{"compound": "tetragonal Sr2ZrSnO6", "space_group": "I4/m, #87", "method": "GGA-PBE", "ΔE_mix vs. I4/mcm SrSnO3 and I4/mcm SrZrO3 [meV per atom]": -17.92}